Computed values

Al2 Zn4 Zr3 (C2/m) / r2SCAN meta-GGA / mean Zr Bader volume 16.0 Å3 / mean Zn Bader volume 19.5 Å3 / mean Al Bader volume 14.9 Å3
Ni3Cu (I4/mmm) / r2SCAN meta-GGA / mean atomic volume 11 Å^3/atom
Cl5 K2 Li1 Mg1 (Cmc21) / HSE06 hybrid DFT / computed bandgap 6.3 eV
K3 O4 Ta1 (Fmm2) / r2SCAN meta-GGA / average QTAIM charge of K 0.84 e / average QTAIM charge of Ta 2.73 e / average QTAIM charge of O -1.31 e
Ca1 Ge2 O6 V1 (C2/c) / r²SCAN+U / mean Ca Bader volume 11.8 Å3 / mean Ge Bader volume 7.9 Å3 / mean V Bader volume 9.9 Å3 / mean O Bader volume 14.0 Å3
Dy(NO3)3 (P21/c) / r²SCAN+rVV10 / mean Dy Bader volume 12.7 Å3 / mean N Bader volume 5.7 Å3 / mean O Bader volume 14.1 Å3
Ca4 Ga2 In5 (P2/m) / r2SCAN meta-GGA / average QTAIM charge of Ca 1.32 e / average QTAIM charge of In -0.69 e / average QTAIM charge of Ga -0.92 e
Ca2 Pd4 Zn3 (Cmce) / r2SCAN meta-GGA / mean Ca Bader volume 13.3 Å3 / mean Pd Bader volume 22.0 Å3 / mean Zn Bader volume 14.8 Å3
Au1 Ba2 Ga3 Pd4 (P-4m2) / r2SCAN meta-GGA / intraband plasma frequency 4.20 eV / rms band velocity at the Fermi level 5.54 ×10⁵ m/s / ρλ 16.4 ×10⁻¹⁶ Ω m² / lowest free-carrier plasma energy 2.91 eV / maximum plasma frequency 4.72 eV / ρλ product along the best axis 13.1 ×10⁻¹⁶ Ω m²
Ag6Au3In2 (C2/m) / r2SCAN meta-GGA / interband contribution to ε2 at 0.5 eV 113 / interband contribution to ε2 at 0.75 eV 51 / interband contribution to ε2 at 1 eV 21 / interband contribution to ε2 at 1.25 eV 12 / interband contribution to ε2 at 1.5 eV 8.9 / interband contribution to ε2 at 2 eV 5.9
Bi3 O6 Sc1 (P21/c) / r2SCAN meta-GGA / me* 0.57 m_e
Au2 Ga2 Zn1 (P-3m1) / r2SCAN meta-GGA / computed bandgap 0.0 eV
Li3 O4 U1 (I4/mmm) / r²SCAN+U shifted to the HSE06 gap / long-wavelength refractive index 1.95 / optical permittivity ε_opt 3.79 / 589 nm refractive index 1.98 / birefringence Δn at long wavelengths 0.111 / birefringence at 589 nm 0.114 / Abbe number Vd 38
Fe3Ni3Al2 (Pmmm) / r2SCAN meta-GGA / hyperbolic spectral bandwidth Δ(ħω) 0.00 eV / mean interband ε″ (800–2500 nm) 33
La1 Li1 Ra1 S3 (Pnma) / r²SCAN+rVV10 / dNN(Li–S) 2.40 Å / dNN(La–S) 2.87 Å / dNN(Ra–S) 3.28 Å
Al2 Fe1 Ti1 (F-43m) / HSE06 hybrid DFT / computed bandgap 0.0 eV